Simulation summary

Within HSEsol, trigonal dizirconium carbide [P-3m1] is found to have a volume of 17 Å³/atom.
tetragonal LaPt₂ZnSi [P4/nmm] was studied in PBEsol, where its volume equals 18 Å³/atom.
Within rVV10, monoclinic TaW₂S₃Se₃ [Cm] is found to have a volume of 20 Å³/atom.
triclinic Ba₄C₂N₄Br₂ICl [P1] was studied in HSE06, where its volume equals 27 Å³/atom.
monoclinic Cd₂HgZn₂S₅ [Cm] was studied in HSE06, where its volume equals 23 Å³/atom.
Within r2SCAN, KNa2Au3C6 [C2/m] is found to have a volume of 20 Å³/atom.
monoclinic Ni₄Co₂AuIn₃ [Pm] was studied in MACE-MPA-0 (machine-learned potential), where its volume equals 16 Å³/atom.
Within PET-MAD-S 1.6 (machine-learned potential), monoclinic YLu₃Si₄ [Cm] is found to have a volume of 20 Å³/atom.